Task: estimate the HSE06 with spin–orbit coupling result for hole transport in B2MgO6Pt [R-3].
Answer: Seebeck coefficient (1e+18 cm⁻³ doping, 900 K) 839 μV K⁻¹, Seebeck coefficient (1e+19 cm⁻³ doping, 900 K) 641 μV K⁻¹, Seebeck coefficient (1e+20 cm⁻³ doping, 900 K) 443 μV K⁻¹ and Seebeck coefficient (1e+21 cm⁻³ doping, 900 K) 244 μV K⁻¹

Task: estimate the HSE06 with spin–orbit coupling result for hole transport in HfNi3 [R-3m].
Answer: Seebeck coefficient (1e+18 cm⁻³ doping, 900 K) 5 μV K⁻¹, Seebeck coefficient (1e+19 cm⁻³ doping, 900 K) 5 μV K⁻¹, Seebeck coefficient (1e+20 cm⁻³ doping, 900 K) 6 μV K⁻¹ and Seebeck coefficient (1e+21 cm⁻³ doping, 900 K) 19 μV K⁻¹

Q: What does HSE06 with spin–orbit coupling give for electron transport in B2 RuTi [Pm-3m]?
A: The Seebeck coefficient (1e+18 cm⁻³ doping, 900 K) is 7 μV K⁻¹, the Seebeck coefficient (1e+19 cm⁻³ doping, 900 K) is 7 μV K⁻¹, the Seebeck coefficient (1e+20 cm⁻³ doping, 900 K) is 6 μV K⁻¹ and the Seebeck coefficient (1e+21 cm⁻³ doping, 900 K) is 4 μV K⁻¹.

Q: What does r2SCAN with spin–orbit coupling give for electron transport in beta-ITe (remark: The undoped crystal's own electrons and holes change the coefficient by 10 μV/K or more up to 10¹⁹ per cm³ at 900 K, and the second set's often at heavier doping and lower temperature too. Those values hang on the gap, and on giving electrons and holes the same relaxation time. r2SCAN usually makes a gap too narrow. HSE06 gives these bands a gap of 1.11 eV)?
A: The Seebeck coefficient (1e+18 cm⁻³ doping, 900 K) is -363 μV K⁻¹, the Seebeck coefficient (1e+19 cm⁻³ doping, 900 K) is -402 μV K⁻¹, the Seebeck coefficient (1e+20 cm⁻³ doping, 900 K) is -224 μV K⁻¹ and the Seebeck coefficient (1e+21 cm⁻³ doping, 900 K) is -67 μV K⁻¹.

Q: What does r2SCAN with spin–orbit coupling give for hole transport in Cr2MoSi6 [C222] (remark: The undoped crystal's own electrons and holes change the coefficient by 10 μV/K or more up to 10¹⁹ per cm³ at 600 K and up to 10²⁰ at 900 K, and the second set's often at heavier doping and lower temperature too. Those values hang on the gap, and on giving electrons and holes the same relaxation time. HSE06 gives these bands a gap of 1.10 eV)?
A: The Seebeck coefficient (1e+18 cm⁻³ doping, 900 K) is 88 μV K⁻¹, the Seebeck coefficient (1e+19 cm⁻³ doping, 900 K) is 144 μV K⁻¹, the Seebeck coefficient (1e+20 cm⁻³ doping, 900 K) is 302 μV K⁻¹ and the Seebeck coefficient (1e+21 cm⁻³ doping, 900 K) is 174 μV K⁻¹.

Q: What does HSE06 with spin–orbit coupling give for electron transport in SSeW [P-3m1]?
A: The Seebeck coefficient (1e+18 cm⁻³ doping, 900 K) is -723 μV K⁻¹, the Seebeck coefficient (1e+19 cm⁻³ doping, 900 K) is -527 μV K⁻¹, the Seebeck coefficient (1e+20 cm⁻³ doping, 900 K) is -331 μV K⁻¹ and the Seebeck coefficient (1e+21 cm⁻³ doping, 900 K) is -155 μV K⁻¹.

Q: What does r2SCAN with spin–orbit coupling give for hole transport in CoSb3 [Im-3] (remark: The undoped crystal's own electrons and holes change the coefficient by 10 μV/K or more up to 10¹⁸ per cm³ at 600 K and up to 10¹⁹ at 900 K, and the second set's often at heavier doping and lower temperature too. Those values hang on the gap, and on giving electrons and holes the same relaxation time. HSE06 gives these bands a gap of 0.65 eV)?
A: The Seebeck coefficient (1e+18 cm⁻³ doping, 900 K) is 138 μV K⁻¹, the Seebeck coefficient (1e+19 cm⁻³ doping, 900 K) is 220 μV K⁻¹, the Seebeck coefficient (1e+20 cm⁻³ doping, 900 K) is 203 μV K⁻¹ and the Seebeck coefficient (1e+21 cm⁻³ doping, 900 K) is 127 μV K⁻¹.

Q: What does r2SCAN with spin–orbit coupling give for electron transport in AgCuIn2Se4 [I-4] (remark: The undoped crystal's own electrons and holes change the coefficient by 10 μV/K or more up to 10¹⁸ per cm³ at 600 K and up to 10¹⁹ at 900 K, and the second set's often at heavier doping and lower temperature too. Those values hang on the gap, and on giving electrons and holes the same relaxation time. r2SCAN usually makes a gap too narrow. HSE06 gives these bands a gap of 0.77 eV)?
A: The Seebeck coefficient (1e+18 cm⁻³ doping, 900 K) is -90 μV K⁻¹ and the Seebeck coefficient (1e+19 cm⁻³ doping, 900 K) is -106 μV K⁻¹.

Q: What does r2SCAN with spin–orbit coupling give for hole transport in LaO3Sc [R-3c]?
A: The Seebeck coefficient (1e+18 cm⁻³ doping, 900 K) is 815 μV K⁻¹, the Seebeck coefficient (1e+19 cm⁻³ doping, 900 K) is 618 μV K⁻¹, the Seebeck coefficient (1e+20 cm⁻³ doping, 900 K) is 424 μV K⁻¹ and the Seebeck coefficient (1e+21 cm⁻³ doping, 900 K) is 256 μV K⁻¹.

Q: What does r2SCAN with spin–orbit coupling give for electron transport in CuGaSTe [Cc]?
A: The Seebeck coefficient (1e+18 cm⁻³ doping, 900 K) is -435 μV K⁻¹, the Seebeck coefficient (1e+19 cm⁻³ doping, 900 K) is -263 μV K⁻¹ and the Seebeck coefficient (1e+20 cm⁻³ doping, 900 K) is -166 μV K⁻¹.

Task: estimate the HSE06 with spin–orbit coupling result for electron transport in F6O2SbV [P-1] (remark: The electrons are so heavy that they may hop rather than move in bands, which the calculation assumes).
Answer: Seebeck coefficient (1e+18 cm⁻³ doping, 900 K) -804 μV K⁻¹, Seebeck coefficient (1e+19 cm⁻³ doping, 900 K) -606 μV K⁻¹, Seebeck coefficient (1e+20 cm⁻³ doping, 900 K) -407 μV K⁻¹ and Seebeck coefficient (1e+21 cm⁻³ doping, 900 K) -205 μV K⁻¹

Q: What does HSE06 with spin–orbit coupling give for electron transport in Li8Nb7O24Ta [R3]?
A: The Seebeck coefficient (1e+18 cm⁻³ doping, 900 K) is -838 μV K⁻¹, the Seebeck coefficient (1e+19 cm⁻³ doping, 900 K) is -640 μV K⁻¹, the Seebeck coefficient (1e+20 cm⁻³ doping, 900 K) is -442 μV K⁻¹ and the Seebeck coefficient (1e+21 cm⁻³ doping, 900 K) is -244 μV K⁻¹.

Task: estimate the HSE06 with spin–orbit coupling result for electron transport in CdTe4Zn3 [P-43m].
Answer: Seebeck coefficient (1e+18 cm⁻³ doping, 900 K) -373 μV K⁻¹, Seebeck coefficient (1e+19 cm⁻³ doping, 900 K) -191 μV K⁻¹ and Seebeck coefficient (1e+20 cm⁻³ doping, 900 K) -100 μV K⁻¹

Q: What does HSE06 with spin–orbit coupling give for electron transport in Ag2O7S2 [P-1]?
A: The Seebeck coefficient (1e+18 cm⁻³ doping, 900 K) is -549 μV K⁻¹, the Seebeck coefficient (1e+19 cm⁻³ doping, 900 K) is -352 μV K⁻¹ and the Seebeck coefficient (1e+20 cm⁻³ doping, 900 K) is -168 μV K⁻¹.

Task: estimate the r2SCAN with spin–orbit coupling result for hole transport in Ca4Hf4O11 [Pm] (remark: The undoped crystal's own electrons and holes change the coefficient by 10 μV/K or more up to 10¹⁸ per cm³ at 900 K, and the second set's often at heavier doping and lower temperature too. Those values hang on the gap, and on giving electrons and holes the same relaxation time. r2SCAN usually makes a gap too narrow. HSE06 gives these bands a gap of 1.52 eV).
Answer: Seebeck coefficient (1e+18 cm⁻³ doping, 900 K) 492 μV K⁻¹, Seebeck coefficient (1e+19 cm⁻³ doping, 900 K) 415 μV K⁻¹, Seebeck coefficient (1e+20 cm⁻³ doping, 900 K) 230 μV K⁻¹ and Seebeck coefficient (1e+21 cm⁻³ doping, 900 K) 94 μV K⁻¹

Q: What does HSE06 with spin–orbit coupling give for electron transport in scheelite O4SrW [I4_1/a]?
A: The Seebeck coefficient (1e+18 cm⁻³ doping, 900 K) is -819 μV K⁻¹, the Seebeck coefficient (1e+19 cm⁻³ doping, 900 K) is -620 μV K⁻¹, the Seebeck coefficient (1e+20 cm⁻³ doping, 900 K) is -422 μV K⁻¹ and the Seebeck coefficient (1e+21 cm⁻³ doping, 900 K) is -228 μV K⁻¹.

Q: What does HSE06 with spin–orbit coupling give for hole transport in Cl2CsI [R-3m]?
A: The Seebeck coefficient (1e+18 cm⁻³ doping, 900 K) is 794 μV K⁻¹, the Seebeck coefficient (1e+19 cm⁻³ doping, 900 K) is 595 μV K⁻¹, the Seebeck coefficient (1e+20 cm⁻³ doping, 900 K) is 397 μV K⁻¹ and the Seebeck coefficient (1e+21 cm⁻³ doping, 900 K) is 199 μV K⁻¹.

Q: What does HSE06 with spin–orbit coupling give for hole transport in HfS2 [Fd-3m]?
A: The Seebeck coefficient (1e+18 cm⁻³ doping, 900 K) is 708 μV K⁻¹, the Seebeck coefficient (1e+19 cm⁻³ doping, 900 K) is 512 μV K⁻¹, the Seebeck coefficient (1e+20 cm⁻³ doping, 900 K) is 318 μV K⁻¹ and the Seebeck coefficient (1e+21 cm⁻³ doping, 900 K) is 151 μV K⁻¹.

Q: What does r2SCAN with spin–orbit coupling give for hole transport in GeMgO3 [P2_1/m]?
A: The Seebeck coefficient (1e+18 cm⁻³ doping, 900 K) is 886 μV K⁻¹, the Seebeck coefficient (1e+19 cm⁻³ doping, 900 K) is 688 μV K⁻¹, the Seebeck coefficient (1e+20 cm⁻³ doping, 900 K) is 490 μV K⁻¹ and the Seebeck coefficient (1e+21 cm⁻³ doping, 900 K) is 292 μV K⁻¹.

Task: estimate the HSE06 with spin–orbit coupling result for hole transport in AgCuIn2Te4 [I-4].
Answer: Seebeck coefficient (1e+18 cm⁻³ doping, 900 K) 496 μV K⁻¹, Seebeck coefficient (1e+19 cm⁻³ doping, 900 K) 400 μV K⁻¹, Seebeck coefficient (1e+20 cm⁻³ doping, 900 K) 215 μV K⁻¹ and Seebeck coefficient (1e+21 cm⁻³ doping, 900 K) 86 μV K⁻¹

Task: estimate the r2SCAN with spin–orbit coupling result for hole transport in C2O4Sn [C2/c].
Answer: Seebeck coefficient (1e+18 cm⁻³ doping, 900 K) 805 μV K⁻¹, Seebeck coefficient (1e+19 cm⁻³ doping, 900 K) 607 μV K⁻¹, Seebeck coefficient (1e+20 cm⁻³ doping, 900 K) 408 μV K⁻¹ and Seebeck coefficient (1e+21 cm⁻³ doping, 900 K) 207 μV K⁻¹

Q: What does HSE06 with spin–orbit coupling give for hole transport in AlB3CaO7 [Cmme]?
A: The Seebeck coefficient (1e+18 cm⁻³ doping, 900 K) is 832 μV K⁻¹, the Seebeck coefficient (1e+19 cm⁻³ doping, 900 K) is 633 μV K⁻¹, the Seebeck coefficient (1e+20 cm⁻³ doping, 900 K) is 435 μV K⁻¹ and the Seebeck coefficient (1e+21 cm⁻³ doping, 900 K) is 236 μV K⁻¹.

Task: estimate the HSE06 with spin–orbit coupling result for electrons in SrYCuTe2Se [Cmcm].
Answer: Seebeck coefficient (1e+18 cm⁻³ doping, 900 K) -545 μV K⁻¹, Seebeck coefficient (1e+19 cm⁻³ doping, 900 K) -351 μV K⁻¹ and Seebeck coefficient (1e+20 cm⁻³ doping, 900 K) -168 μV K⁻¹

Q: What does HSE06 with spin–orbit coupling give for electrons in K3(B12H12)Br [R-3m]?
A: The Seebeck coefficient (1e+18 cm⁻³ doping, 900 K) is -532 μV K⁻¹, the Seebeck coefficient (1e+19 cm⁻³ doping, 900 K) is -336 μV K⁻¹ and the Seebeck coefficient (1e+20 cm⁻³ doping, 900 K) is -154 μV K⁻¹.

Task: estimate the r2SCAN with spin–orbit coupling result for hole transport in AlCl4Tl [Pnma].
Answer: Seebeck coefficient (1e+18 cm⁻³ doping, 900 K) 758 μV K⁻¹, Seebeck coefficient (1e+19 cm⁻³ doping, 900 K) 560 μV K⁻¹, Seebeck coefficient (1e+20 cm⁻³ doping, 900 K) 361 μV K⁻¹ and Seebeck coefficient (1e+21 cm⁻³ doping, 900 K) 163 μV K⁻¹

Task: estimate the r2SCAN with spin–orbit coupling result for hole transport in CdMgSe2 [P-4m2].
Answer: Seebeck coefficient (1e+18 cm⁻³ doping, 900 K) 733 μV K⁻¹, Seebeck coefficient (1e+19 cm⁻³ doping, 900 K) 535 μV K⁻¹, Seebeck coefficient (1e+20 cm⁻³ doping, 900 K) 340 μV K⁻¹ and Seebeck coefficient (1e+21 cm⁻³ doping, 900 K) 169 μV K⁻¹

Task: estimate the r2SCAN with spin–orbit coupling result for electrons in Na2O2 [P-62m].
Answer: Seebeck coefficient (1e+18 cm⁻³ doping, 900 K) -626 μV K⁻¹, Seebeck coefficient (1e+19 cm⁻³ doping, 900 K) -428 μV K⁻¹, Seebeck coefficient (1e+20 cm⁻³ doping, 900 K) -237 μV K⁻¹ and Seebeck coefficient (1e+21 cm⁻³ doping, 900 K) -94 μV K⁻¹

Q: What does r2SCAN with spin–orbit coupling give for holes in Ba2HfS4 [I4/mmm] (remark: The undoped crystal's own electrons and holes change the coefficient by 10 μV/K or more up to 10¹⁸ per cm³ at 900 K, and the second set's often at heavier doping and lower temperature too. Those values hang on the gap, and on giving electrons and holes the same relaxation time. r2SCAN usually makes a gap too narrow. HSE06 gives these bands a gap of 1.62 eV)?
A: The Seebeck coefficient (1e+18 cm⁻³ doping, 900 K) is 565 μV K⁻¹, the Seebeck coefficient (1e+19 cm⁻³ doping, 900 K) is 592 μV K⁻¹, the Seebeck coefficient (1e+20 cm⁻³ doping, 900 K) is 397 μV K⁻¹ and the Seebeck coefficient (1e+21 cm⁻³ doping, 900 K) is 208 μV K⁻¹.

Task: estimate the r2SCAN with spin–orbit coupling result for hole transport in O12P3TaTi [R3c] (remark: The holes are so heavy that they may hop rather than move in bands, which the calculation assumes).
Answer: Seebeck coefficient (1e+18 cm⁻³ doping, 900 K) 822 μV K⁻¹, Seebeck coefficient (1e+19 cm⁻³ doping, 900 K) 624 μV K⁻¹, Seebeck coefficient (1e+20 cm⁻³ doping, 900 K) 425 μV K⁻¹ and Seebeck coefficient (1e+21 cm⁻³ doping, 900 K) 228 μV K⁻¹

Q: What does HSE06 with spin–orbit coupling give for holes in CdSe [Fm-3m]?
A: The Seebeck coefficient (1e+18 cm⁻³ doping, 900 K) is -22 μV K⁻¹, the Seebeck coefficient (1e+19 cm⁻³ doping, 900 K) is 20 μV K⁻¹, the Seebeck coefficient (1e+20 cm⁻³ doping, 900 K) is 289 μV K⁻¹ and the Seebeck coefficient (1e+21 cm⁻³ doping, 900 K) is 215 μV K⁻¹.

Task: estimate the r2SCAN with spin–orbit coupling result for electron transport in AsPtY [P6_3/mmc] (remark: The undoped crystal's own electrons and holes change the coefficient by 10 μV/K or more up to 10²¹ per cm³ at 300 K, up to 10²¹ at 600 K and up to 10²¹ at 900 K, and the second set's often at heavier doping and lower temperature too. Those values hang on the overlap, and on giving electrons and holes the same relaxation time. r2SCAN can close a real gap).
Answer: Seebeck coefficient (1e+18 cm⁻³ doping, 900 K) -15 μV K⁻¹, Seebeck coefficient (1e+19 cm⁻³ doping, 900 K) -15 μV K⁻¹, Seebeck coefficient (1e+20 cm⁻³ doping, 900 K) -15 μV K⁻¹ and Seebeck coefficient (1e+21 cm⁻³ doping, 900 K) -11 μV K⁻¹

Task: estimate the r2SCAN with spin–orbit coupling result for electrons in P2O5 [Fdd2].
Answer: Seebeck coefficient (1e+18 cm⁻³ doping, 900 K) -560 μV K⁻¹, Seebeck coefficient (1e+19 cm⁻³ doping, 900 K) -363 μV K⁻¹ and Seebeck coefficient (1e+20 cm⁻³ doping, 900 K) -178 μV K⁻¹